Simulation summary

- amorphous germanium-silicon-selenium-sulfur (32 at.% Ge, 17 at.% Si, 30 at.% Se and 21 at.% S): r2SCAN with HSE06's shift (remark: a learned potential made the glass; this method failed a lab check: Tauc gap, between like materials) calculated Tauc bandgap E_g 1.13 eV